DFT results

r2SCAN meta-GGA run on cesium auride oxide in P6_3/mmc, (10-11)-oriented surface finished: surface energy = 0.18 J m⁻²
r2SCANh run on FeCuBi2O6 in R3 finished: maximum atomic magnetic moment μ_max = 3.77 μB, magnetization = 0.29 T, magnetic energy difference ΔE = E_other − EFM (lowest-energy other order) = 118 meV per magnetic atom